First-principles data

CHOH* dissociation to HCO* + H* on Si-terminated PtSi(011) (cell axes ordered b < a < c)
functional: RPBE//rev-vdW-DF2
remark: not checked against measurements
surface reaction energy ΔE, each adsorbate in its own cell: -0.67 eV

SnF4(001), reaction Sn* + 4 F* + NH3(g) → Sn vacancy + SnF4(NH3)(g) at a top Sn atom (originally bonded to 6 F), 1.65 nm^2 surface supercell
functional: ωB97M-V//r2SCAN+rVV10
remark: not checked against measurements
overall reaction energy per atom removed: 3.01 eV